formula & case & functional & remark & result \\
\hline
Q³ α-cristobalite SiO$_{2}$(101) surface (4.9 SiOH nm⁻²) & band of the O-H stretch of hydrogen-bonded OH bonded to Mo and Si (one mode per cell) at the reacting site after the step Mo(CO)6 → Mo(CO)5* + CO, 1.6 nm² cell & rev-vdW-DF2 & such values missed their lab check in r2SCAN+rVV10; the product may have lower forms & band position (harmonic approximation) 3341 cm-1 \\
otherwise pristine 2×1-reconstructed silicon (001) surface & band of the Sn-H stretch of SnH bonded to three Si (one mode per cell) at the reacting site before the step Cl* + H* → HCl(g) (at neighbouring atoms of two dimers in one row (Si-Cl and Sn-H)), 2.4 nm² cell & r2SCAN+rVV10 & - & band position (harmonic approximation) 1865 cm-1; anharmonic frequency (Morse estimate) 1798 cm-1; harmonic wavenumber ν̃ of the deuterated analogue (D instead of H) 1324 cm-1 \\